Calculated properties

Calculations on Zn3Se2S (#9) with HSE06 yield a wavenumber of the strongest Raman band above 50 cm⁻¹ at the HSE06 level of 178 cm^-1, a HSE06 Raman efficiency of the most intense line above 50 cm⁻¹ of 30.9 10⁻⁹ per cm and steradian, a HSE06 Raman efficiency summed over all non-longitudinal modes above 50 cm⁻¹ of 71.0 10⁻⁹ per cm and steradian, an area of the dominant Raman line normalised to that of the whole spectrum, from the HSE06 hybrid functional of 44 % and a highest Γ-point phonon frequency without LO–TO splitting (HSE06) of 303 cm^-1.
Calculations on SnZr3O8 (#215) with HSE06 yield a wavenumber of the strongest Raman band above 50 cm⁻¹ at the HSE06 level of 157 cm^-1, a HSE06 Raman efficiency of the most intense line above 50 cm⁻¹ of 546.0 10⁻⁹ per cm and steradian, a HSE06 Raman efficiency summed over all non-longitudinal modes above 50 cm⁻¹ of 917.3 10⁻⁹ per cm and steradian, an area of the dominant Raman line normalised to that of the whole spectrum, from the HSE06 hybrid functional of 60 % and a highest Γ-point phonon frequency without LO–TO splitting (HSE06) of 740 cm^-1.
Calculations on Y2O2(O2) (C2/m) with HSE06 yield a wavenumber of the strongest Raman band above 50 cm⁻¹ at the HSE06 level of 989 cm^-1, a HSE06 Raman efficiency of the most intense line above 50 cm⁻¹ of 170.7 10⁻⁹ per cm and steradian, a HSE06 Raman efficiency summed over all non-longitudinal modes above 50 cm⁻¹ of 432.0 10⁻⁹ per cm and steradian, an area of the dominant Raman line normalised to that of the whole spectrum, from the HSE06 hybrid functional of 40 % and a highest Γ-point phonon frequency without LO–TO splitting (HSE06) of 989 cm^-1.
Calculations on SrCaC2O6 (#26) with HSE06 (remark: with a line 91% as strong at 1125 cm⁻¹) yield a wavenumber of the strongest Raman band above 50 cm⁻¹ at the HSE06 level of 258 cm^-1.